Hf-doped wurtzite AlN with Hf on 6.25% of cation sites and charge-compensating vacancies on 2.08% of cation sites, (0001) film at 0% biaxial strain, one quasi-random Al44Hf3N48 cell | DFT (PBEsol) (remark: not checked against measurements) | static permittivity perpendicular to c (at fixed strain) 8.79 | static permittivity along c (at fixed strain) 10.75